{"formula": "Hg4ZnS5", "sg": "I-4m2", "case": "[100] axis strained by +1%, remaining dimensions unchanged", "xc": "hybrid DFT (HSE06)", "theoretical smallest direct gap [eV]": 0.726, "energy relative to the unstrained cell [meV/atom]": 0.722, "uniaxial stress, positive in tension [GPa]": 0.935}
{"formula": "Sc2Si3Ge", "sg": "R-3m", "xc": "hybrid DFT (HSE06)", "formation energy [eV/atom]": -0.22}
{"formula": "SnHg2ZnTe4", "sg": "P3m1", "xc": "r2SCAN+SOC", "remark": "doubtful: the gap is so narrow that the bands may be crossed or inverted", "theoretical smallest direct gap [eV]": 0.036}
{"formula": "LaInS2", "sg": "R-3m", "xc": "DFT (r2SCAN)", "mean electron effective mass [m_e]": 1.77}
{"formula": "ZnSbS3", "sg": "C2/m", "xc": "sX-LDA", "theoretical smallest direct gap [eV]": 0.726}
{"formula": "SrLaPd2", "sg": "P4/mmm", "xc": "DFT (r2SCAN)", "resistivity times mean free path, ρλ (along c) [10⁻¹⁶ Ω m²]": 17.15}
{"formula": "Mg2BiSbO6", "sg": "R-3", "xc": "DFT-PBEsol", "elastic constant C33 [GPa]": 202.0, "elastic constant C44 [GPa]": 60.84, "Poisson's ratio (Hill average)": 0.272, "longitudinal speed of sound in a polycrystal [km/s]": 6.073, "transverse speed of sound in a polycrystal [km/s]": 3.401, "elastic Debye temperature [K]": 476.7}
{"formula": "Ti4RhCu3", "sg": "P4mm", "xc": "r2SCAN-L", "formation energy [eV/atom]": -0.25}
{"formula": "Cu2CdSiSeTe3", "sg": "Cm", "xc": "DFT (r2SCAN)", "formation energy [eV/atom]": -0.28}
{"formula": "ScNi4Au", "sg": "F-43m", "case": "+2.4% uniaxial strain along [111]", "xc": "DFT-PBEsol", "remark": "without LO-TO splitting", "highest zone-center phonon frequency [cm-1]": 365}
{"formula": "In4GaAl3As8", "sg": "I-4m2", "xc": "DFT-PBEsol", "volume [Å³/atom]": 25.3}
{"formula": "HfMnAuRh", "sg": "F-43m", "case": "cell parameters taken from HfMnRuRh", "xc": "PET-OMat-S (machine-learned potential)", "lowest optical phonon at the zone centre (negative if imaginary) [cm⁻¹]": 94.07}